First-principles data

crystal & symmetry & functional & net magnetic moment μ [μB per atom] \\
\hline
Pt4NiAg & P4/mmm & r²SCAN+rVV10 & 0.31 \\